First-principles data

HSE06 on r2SCAN+rVV10 geometries gives polar orthorhombic (Pca21) HfO2 with La on 12.5% of the cation sites and compensating vacancies on 3.12% of the O sites, with the dopants filling adjacent cation planes in turn, normal to the polar phase's c axis (stress-free, Hf28La4O62 cell, uniform polarization reversal through the tetragonal structure) (remark: not checked against measurements; the polar phase is strongly distorted; the tetragonal structure is no minimum here, so the path may pass by others) a polarisation switching barrier of 99.6 meV per formula unit.
transition-state theory on r2SCAN+rVV10 gives one He atom in amorphous-phase GeO2 (at one cell's bottleneck, in a ring of 7 Ge and 7 O atoms, centred 2.27 Å from the nearest atom of the undisturbed glass, closest contact He to O 2.55 Å) (remark: not checked against measurements; a learned potential made the glass; uncertain by an order of magnitude or more; a real film may be far more permeable) a log_10 of the 25 °C dilute-gas permeability through that cell, expressed in mol s⁻¹ m⁻¹ Pa⁻¹ of -15.3, a log_10 of the 200 °C dilute-gas permeability through that cell, expressed in mol s⁻¹ m⁻¹ Pa⁻¹ of -14.4 and a log_10 of the 400 °C dilute-gas permeability through that cell, expressed in mol s⁻¹ m⁻¹ Pa⁻¹ of -13.9.
LAK on r2SCAN geometries predicts that a Zn atom (bonded to 4 O; 2.50 Å from the defect) at interstitial H (charge -1; as a hydroxyl; nearest metals Ga at 2.4 Å, Zn at 2.5 Å, In at 2.6 Å, Zn at 2.8 Å and Zn at 2.8 Å) in a-In–Ga–Zn–O with cation ratio In:Ga:Zn = 1:3:2 (remark: such values missed their lab check; a learned potential made the glass; metals trap two of the electrons, and in HSE06 such forms are almost never as stable as charge +1) has a C_Q (e²qQ/h) of ⁶⁷Zn of -28.8 MHz.
spin-polarized r2SCAN+rVV10 on geometries relaxed without spin predicts that a shorted capacitor of polar (Pca21) Hf0.5Zr0.5O2 (001) between Ti-ended TiN(111) electrodes (8 cation planes thick, ordered alloy, rock-salt TiN strained to fit the film, single domain, polarization counted from cubic fluorite, with Al in place of all the outermost cations and 1/2 O removed for each outermost cation at its top interface, polarized away from the top interface) (remark: the same calculation in HSE06 missed its lab check; the film became distorted at an interface) has an electron barrier height for polarization directed away from the interface of 1.52 eV, a φBn at the interface where P points from the film into the electrode of 0.37 eV, a hole Schottky barrier height with polarization pointing away from the interface of 3.06 eV and a hole Schottky barrier height with polarization pointing toward the interface of 4.22 eV.
r2SCAN+rVV10 predicts that the reaction Al(dmae)2* + F* + Hdmae(g) → Al(dmae)3* + HF(g) (dmae = 2-dimethylaminoethoxide) at a top Al atom (originally bonded to 3 O and 3 F) on fluorinated α-Al2O3(0001) with 15.3 F/nm² (1.37 nm² cell) (remark: not checked against measurements; a state may be metastable; crowded by its periodic images) has a ligand-uptake reaction energy of 0.63 eV.
r²SCAN predicts that diffusion of the pair of substitutional W and a vacancy on Ni sites along the Σ3 (112)[1-10] symmetric tilt grain boundary in CsCl-type NiAl (remark: not checked against measurements) has an energy of the defect at the boundary minus that of the same defect in bulk NiAl of -0.51 eV.
r²SCAN gives a Ga atom (bonded to 4 O; 3.39 Å from the defect) at an O vacancy (charge +2; the missing O was bonded to 1 In and 2 Ga; nearest metals Ga at 2.6 Å, In at 2.6 Å, Ga at 2.8 Å, Ga at 3.0 Å and Ga at 3.2 Å) in a-In–Ga–Zn–O with cation ratio In:Ga:Zn = 1:4:1 (remark: not checked against measurements; a learned potential made the glass; without the cell's charged background, about 0.2 eV higher per unit of positive charge; with the core hole its sign may differ) a ΔEB(Ga 1s, initial state) with respect to the pristine-film Ga average of -0.30 eV and an initial-state contribution to the Ga 1s binding energy shift, referenced to the same atom with no defect present of 0.22 eV.
harmonic transition-state theory on r2SCAN+rVV10//rev-vdW-DF2 predicts that SiH3CH3* dissociation into SiH2CH3* and H* on Si-terminated Mo3Si(110) with 17.0 preadsorbed O atoms per nm² (1.35 nm² cell) (remark: the same calculation in rev-vdW-DF2 missed its lab check on clean surfaces' barriers; the surface itself rearranges; the layer rearranges into a lower form than its reference; it may split as it lands; the layer has a lower arrangement that the search missed; counts from the reactant's rearranged layer; the top may be too high, as its layer is in a higher form than the reactant's; the search may have missed a lower arrangement of the layer; may include a further rebuilding of the surface) has a log10 k_fwd (s⁻¹) at 200 °C of 1.2, a log10 k_fwd (s⁻¹) at 300 °C of 3.2 and a log10 k_fwd (s⁻¹) at 400 °C of 4.6.
r2SCAN ΔSCF on r2SCAN+rVV10 geometries predicts that a Sb atom (in C4H12N2Sb; bonded to 2 N, and to O of the surface) of the adsorbed product of the step O-H* + Sb(NMe2)3 → O-Sb(NMe2)2* + HNMe2 on α-cristobalite SiO2(101) with 4.9 single silanols per nm² (coverage 0.61 per nm²) (remark: not checked against measurements; the product may have lower forms; less sure, as electrons probably drifted into a level that the hole pulls down) has a core-level Sb 3d5/2 binding-energy shift (relative to Sb bonded to 3 N in gaseous Sb(NMe2)3) of 0.97 eV and a final-state (screening) part of the Sb 3d5/2 shift (relative to Sb bonded to 3 N in gaseous Sb(NMe2)3) of -0.44 eV.
RPBE//rev-vdW-DF2 predicts that the reaction CH2OH* → CH2* + OH* on Al/Cu-terminated η2-CuAl(001) (axes b < c < a) has a forward activation barrier from the adsorbed reactant of 0.65 eV.
optB88-vdW//rev-vdW-DF2 predicts that the reaction 5 Mo(CO)6(g) + 6 SiH2I2(g) → Mo5Si3(s) + 3 SiI4(g) + 30 CO(g) + 6 H2(g) (remark: this method missed its lab check, putting depositions too far uphill) has an electronic energy change of the reaction, ΔE of 22.30 eV, a ΔG at 200 °C with each gas at 1 bar of 2.47 eV, a ΔG at 300 °C with each gas at 1 bar of -1.29 eV and a ΔG at 400 °C with each gas at 1 bar of -4.99 eV.
harmonic transition-state theory on r2SCAN+rVV10//rev-vdW-DF2 gives the reaction CHCHCCHCCH* → CHCCHCCH* + CH* on Ir(100) (remark: the same calculation in rev-vdW-DF2 missed its lab check on barriers) a log10 k_fwd (s⁻¹) at 200 °C of 2.3, a log10 k_fwd (s⁻¹) at 300 °C of 4.2, a log10 k_fwd (s⁻¹) at 400 °C of 5.5 and a log10 kb (s⁻¹ per site, unit coverages) at 300 °C of 1.3.
PBEsol at r2SCAN's lattice gives Si on Zr's site next to Si on Zr's site in monoclinic ZrO2 (P21/c) (charge +1, C1 symmetry, local vibrational mode: the 2nd highest of 3) (remark: its lab check passed, but had no case like this) a harmonic vibrational frequency (72-site supercell, single k-point) of 871 cm^-1.
r2SCAN+rVV10//rev-vdW-DF2 gives the sublimation 1/2 La2(C5H4Me)4(OiPr)2(s) → LaC15H21O(g) (molecular crystal, space group P21/c, 2 formula units per primitive cell, hypothetical packing copied from the Y analogue) (remark: the same calculation in rev-vdW-DF2 missed its lab check on differences between like compounds) a static sublimation energy without vibrational contributions of 201.0 kJ mol⁻¹ and a ΔH_sub(298 K) estimated as ΔE_static − 2RT of 196.0 kJ mol⁻¹.
HSE06 predicts that Mo on Si's site in ZrSiO4 (I41/amd) (remark: less sure for a partly filled d or f shell; the host's gap may be too narrow) has a transition level ε(2+/+) measured from the VBM of 2.87 eV, a transition level ε(2+/+) measured down from the CBM of 3.59 eV, a transition level ε(+/0) measured from the VBM of 3.65 eV, a donor ionization energy (+/0) of 2.81 eV, an acceptor ionization energy (0/−) of 5.00 eV and a transition level ε(0/−) measured down from the CBM of 1.46 eV.
r2SCAN on HSE06 geometries gives the complex formed by Mg incorporated on the Al sublattice and Zr incorporated on the Al sublattice (MgAl–ZrAl) in aluminum nitride AlN (charge +1, spin 1/2, about Cs symmetry, nucleus: Al with 4 N at 1.89 to 1.90 Å, 2.85 Å from the atom with the most spin) (remark: rough, as it's sensitive to the k-mesh; the isotropic part lacks core polarization) an a_iso(²⁷Al) of 6.64 MHz and a b(²⁷Al) = (A∥ − A_iso)/2 of 0.40 MHz.
r2SCAN on r2SCAN+rVV10 geometries predicts that the adsorbed product of the step C5H5* → C5H4* + H* (earlier: Cp is adsorbed alone) on pristine Cu(111) (coverage 1.14 per nm²) (remark: the product may have lower forms) has a work function Φ of the adsorbate/substrate system of 4.44 eV.
r2SCAN+rVV10 on rescaled r2SCAN geometries gives boron trapped by the molybdenum vacancy in cubic Mo3Al intermetallic (No. 223) (B next to 11 Mo and 1 Al, one Al atom moved from its own site to a site of Mo) (remark: not checked against measurements) a binding energy of interstitial boron to the vacancy excluding ZPE (positive for attraction) of 3.41 eV and a B–vacancy binding energy (relative to interstitial B, positive for attraction, with r2SCAN ZPE correction) of 3.48 eV.
PBEsol on r2SCAN+rVV10 geometries predicts that a free-standing GeO2(110) thin film (rutile, P42/mnm, 6 cation layers) (2×1 cell, bare, doped with 1 Si for Ge per 36 Å² cell, dopants in the outermost cation layer) (remark: not checked against measurements) has a solution energy (taking up α-cristobalite and giving off rutile GeO2) of 0.600 eV per Si and a doping-induced shift of the dopant-side vacuum level relative to the far-side vacuum level of 0.13 eV.
r2SCAN ΔSCF on r2SCAN+rVV10 geometries predicts that a surface Al atom (bonded to 8 Al, and to C of the adsorbate; 0.3 Å above the adsorbate-free surface's top heavy atom) beside intact adsorbed hexafluorobutadiene on pristine Al(111) (coverage 0.91 per nm²) (remark: its lab check passed, but had no case like this; at best metastable, as a reacted form is lower) has an Al 2p3/2 binding energy (referenced to the Fermi level, calibrated to one measured line) of 72.54 eV, an EB(Al 2p3/2) − EB(substrate Al 2p3/2) of -0.11 eV, an Al 2p3/2 BE shift from the substrate line (initial-state part only) of -0.18 eV and a final-state (screening) contribution to the Al 2p3/2 binding energy shift from the substrate line of 0.07 eV.
HSE06 predicts that O on N's site with added H near the interface of Al2O3 on GaN(0001) (4.1 Å into the GaN from interface 1, the Ga face, (0001), of GaN against Al2O3) (remark: one site in one model; shallow levels aren't counted; the passivant doesn't stay bonded at the defect; its depth differs with its charge) has a stable charge state q at EF = EV (GaN) of 2 e and a q(EF = E_CBM), GaN of 0.00 e.
RPBE//rev-vdW-DF2 predicts that the reaction Co(iPr-dad)2* → Co(CH3CH(CH3)NCHCNCH(CH3)CH3)(iPr-dad)* + H* on Co/Si-terminated CoSi(100) precovered with 1.9 N(CH3)2 per nm² (1.56 nm² cell, iPr-dad: 1,4-diisopropyl-1,4-diazabutadiene) (remark: the top lies below the separated reactants or products) has a TS energy shift, covered minus clean surface, gas-referenced of 0.93 eV.
transition-state theory with Eckart tunneling on ωB97M-V//ωB97X-D3(BJ) predicts that the insertion BBr3(g) + SiF2(g) → BBr2SiBrF2(g) (remark: this method missed its lab check on rates; may be far slower at low pressure) has a log10 of the reaction efficiency k/k_coll at 100 °C in the high-pressure limit of -6.3, a log10 of the reaction efficiency k/k_coll at 200 °C in the high-pressure limit of -6.0, a log10 of the reaction efficiency k/k_coll at 300 °C in the high-pressure limit of -5.8 and a log10 of the reaction efficiency k/k_coll at 400 °C in the high-pressure limit of -5.6.
rev-vdW-DF2 gives a single substitutional Zr impurity in the surface plane of Ru(10-10) (remark: this method missed its lab check on pure metals) a formation energy of substitutional Zr on the Ru site (referenced to the elemental solids) of -1.87 eV and a segregation energy E_seg with respect to the same type of site at a depth of 4.6 Å (negative if this site is favoured) of -1.45 eV.